Compound, Symmetry, Case, Theory, Result, expt.
Mg₂Co₃O₈, C2/m, -, r²SCAN, V/N 9.6 Å³ per atom, -
rhombohedral Sb₂Se₃, R3̄m, -, r2SCAN+D4, formation enthalpy -0.27 eV per atom, Sb2Se3 (Pnma): formation enthalpy -127.7 kJ/mol (298 K)
NiRh₆Ga₅, Immm, -, "r2SCAN, with independent particles", film extinction coefficient at 193 nm 1.73; film refractive index at 193 nm 2.47; absorber thickness for OD = 3 at λ = 193 nm 60 nm, -
BaHfSi₃O₉, P6̄c2, -, Boltzmann equation in r2SCAN, "r2SCAN BTE coherent share of κ_lat at 300 K 11.00 %; r2SCAN Boltzmann-transport lattice thermal conductivity anisotropy (highest/lowest direction) at 300 K 1.57; lattice contribution to the thermal conductivity along the least conducting axis at 300 K, calculated by solving the BTE with the r²SCAN functional 2.36 W/m-K; mean relative phonon linewidth at 300 K (r2SCAN) 1.8 %; BTE-calculated mean phonon thermal conductivity κph at 300 K using the r²SCAN functional 2.81 W/m-K", -
Y2W2O7, I41/a, -, "HSE06, on the structure from r2SCAN+U", ε∞ 5.99, -
Ag₃SnTe₃, R3̄, -, HSE, V/N 34.6 Å³ per atom, -
Hf₂Sn, Pnma, (010) surface, r²SCAN, electron work function 4.16 eV, -
BeTe, F4̄3m, -, r²SCAN, "lattice contribution to the thermal conductivity at 300 K, maximized over direction (Boltzmann equation, r2SCAN functional) 77.26 W/m-K", -
InAlN2, P3m1, -, r²SCAN, formation enthalpy -0.74 eV per atom, -
MnFeGa, Pnma, -, r²SCAN, TDDFT absorption depth at 30.4 nm 23.1 nm; TDDFT absorption depth at 58.4 nm 13.1 nm; TD-DFT reflectivity R at λ = 30.4 nm 0.40 %; TD-DFT reflectivity R at λ = 58.4 nm 7.9 %, -
Rb2HgSnTe4, I-42m, -, "strained cells' levels (r2SCAN, without spin-orbit coupling)", CBM deformation potential E_def 1.7 eV, -
orthorhombic LaTiO3, Pnma, (101) surface, r²SCAN, surface energy 1.35 J/m2, -
Pd₅Au₂, C2/m, -, r²SCAN, formation enthalpy -0.06 eV per atom, -
Ho₄As₃S, I4/mmm, -, r²SCAN, lowest principal value of ρe-ph at 300 K from r2SCAN with any correction for spin-orbit interaction 17.80 μΩ-cm, -
Bi₂S₃, Pnma, -, "AMSET without the carriers' screening of phonons (r2SCAN's bands fitted to HSE06's, with spin-orbit coupling)", "relative contribution of polar optical phonons to hole scattering in the pure crystal at 600 K 95 %; p-type power factor anisotropy at 600 K (AMSET, best-axis peak over worst-axis value at the same doping) 2.6; peak thermoelectric power factor (PF) for holes along the most favorable axis calculated with AMSET at 600 K 9.4 μW/(cm K²); electrical conductivity σ computed with AMSET for 10¹⁹ cm⁻³ hole doping at 600 K 4 S/cm; AMSET-calculated mobility at 600 K for a hole concentration of 10¹⁹ cm⁻³ 2 cm²/(V s)", -
SrBi₄S₇, Cm, -, HSE, theoretical band gap Eg 1.62 eV, -